At the PBEsol on HSE06 geometries level, the W_Hf defect in ferroelectric orthorhombic HfO₂ (charge -3, spin 1/2, about C1 symmetry, nucleus: Hf with 7 O at 2.03 to 2.28 Å, 3.04 Å from the atom with the most spin) (remark: hardly checked against measurements for such a metal; the electron may be partly the host's own; the isotropic part lacks core polarization) shows an isotropic hyperfine coupling constant of ¹⁷⁷Hf of -7.28 MHz and an axial part (A∥ − A_iso)/2 of the ¹⁷⁷Hf hyperfine tensor of 1.05 MHz.